platinum rhodium fluoride PtRhF₆ (space group P1̄, No. 2) | r2SCAN | formation energy per atom: -1.54 eV atom⁻¹